Crystal, Space group, Theory, D(E) averaged from about 0.4 eV below to about 0.4 eV above E_F [states/eV per atom]
monoclinic Ti₃C₂O, #12, HSEsol, 0.248